{"compound": "bare (111)-oriented platinum surface", "system": "Cl atom (bonded to 3 Pt of the surface) of the adsorbed product of the step BCl3 → BCl2* + Cl*, coverage 0.94 per nm²", "method": "r2SCAN+rVV10", "remark": "the program warned about the relaxation's electronic state; the product may have lower forms", "distance from Cl to the nearest surface Pt atom [Å]": 2.46, "longest adsorbate–surface Cl–Pt bond [Å]": 2.47, "height above the topmost non-hydrogen atom of the adsorbate-free surface [Å]": 1.8}